First-principles data

compound	symmetry	method	result
Mn2Si	P63/mmc	r²SCAN	maximum local magnetic moment 3.23 μB; μ<sub>0M</sub> 1.86 T; magnitude of the spin polarisation of the Fermi-level density of states 34 %; lowest energy among non-FM spin configurations, referenced to FM 36 meV per magnetic atom
Hf<sub>3</sub>Sr<sub>4</sub>O<sub>10</sub>	I4/mmm	an optimally tuned hybrid (PBE-based, with a spin-orbit correction)	computed direct–fundamental bandgap difference (optimally tuned hybrid functional) 0.16 eV